DFT results

amorphous 1:3:6 indium-gallium-zinc oxide, Zn atom (bonded to 5 O; 2.69 Å from the defect) at an O vacancy holding two H (charge +2; as one H on metal and a hydroxyl; the missing O was bonded to 3 In and 1 Zn; nearest metals In at 2.2 Å, In at 2.4 Å, Zn at 2.5 Å, In at 3.1 Å and In at 3.2 Å) by r²SCAN (remark: not checked against measurements; a learned potential made the glass; without the cell's charged background, about 0.2 eV higher per unit of positive charge; with the core hole its sign may differ) → initial-state Zn 1s binding-energy shift (relative to its element's mean in the defect-free film) -0.18 eV, initial-state Zn 1s binding-energy shift (relative to the same atom without the defect) 0.27 eV
perovskite-type CaTiO3 with 2 In on the Ti sublattice and 1 vacancy on the O sublattice per 8 formula units, lowest in energy of the arrangements tried, cell shape and volume relaxed, space group P1 by PBEsol (remark: not checked against measurements) → lowest zone-center optical phonon (39-atom cell, no LO-TO splitting) 70 cm-1, highest zone-center optical phonon (39-atom cell, no LO-TO splitting) 822 cm-1
one NO molecule on isolated monolayer h-BN perforated by a ten-atom, two-ring pore with 8 edge atoms each passivated by one H, the two faces of the relaxed defect are inequivalent, one labelled upper by rev-vdW-DF2 on r²SCAN+rVV10 geometries (remark: r2SCAN+rVV10 missed its lab check on the few such cases measured) → adsorption energy (in its physisorption well on the way out below, negative if bound) -0.147 eV, adsorption energy (in its physisorption well on the upper side on the way in, negative if bound) -0.146 eV
oxidation of SiH(OH)2-SiH3 (a cluster analogue of silicon) at its Si-Si linkage by H2O2 plus HF in aqueous media, stepwise oxidation by 1 molar preassociated etchant with 3 added explicit waters by ωB97M-V/SMD//B3LYP-D4 (remark: this method missed its lab check; in ωB97M-V/SMD it lies below a neighboring minimum, so is no barrier from that side) → Gibbs energy of the first transition state relative to the separated reactants (Si-O forms and H transfer, 25 °C) 54.9 kJ/mol
Al3InP4 (P-43m, No. 215), Mn at the Al position (Mn_Al), chemically ordered alloy by r²SCAN → unpaired electrons (charge +1) 3, unpaired electrons (charge 0) 4, unpaired electrons (charge -1) 5, local moment on the Mn atom (charge +1, in its PAW sphere) 3.45 μB, local moment on the Mn atom (charge 0, in its PAW sphere) 3.82 μB, local moment on the Mn atom (charge -1, in its PAW sphere) 4.21 μB
GaN, Mn-P pair (Mn_Ga–P_N), charge +1, spin 3/2, about Cs symmetry, nucleus: P with 1 Mn at 2.21 Å and 3 Ga at 2.25 to 2.26 Å, part of the defect, 2.21 Å from the atom with the most spin by HSE06 (remark: the isotropic part lacks core polarization) → isotropic ³¹P hyperfine coupling a -53.9 MHz, axial ³¹P hyperfine coupling b (A∥ = a + 2b) -24.0 MHz
wurtzite-type ZnO(0001) layer contacted on both sides by grounded NiAl(110) electrodes, 8 cation planes in the film, lattice mismatch taken up by straining the CsCl-type NiAl, sharp-interface monodomain model by PBEsol with a finer k-mesh on r²SCAN+rVV10 geometries (remark: the same calculation in r2SCAN+rVV10 missed its lab check; carriers spilled into the film in r2SCAN+rVV10, so barriers and fields reflect a pinned band edge, not the interface; includes any change in the interface's bonding) → change in the electron barrier on polarization switching (pointing away from the electrode minus toward it) -0.88 eV
the aqueous cleavage of the Ge-Ge bond of GeH(GeH3)(OH)-GeH3 (a cluster model of germanium) by HF2⁻ with NH4⁺, 3 further explicit waters, etchant at 1 mol/L, its parts already together, direct path with no adduct by B3LYP-D4/C-PCM (remark: this method missed its lab check; a lower path may exist; ωB97M-V's barriers for Ge and SiGe are far above those from measured etch rates) → Gibbs energy rise at 25 °C (between the two points that set ωB97M-V's barrier) 154.9 kJ/mol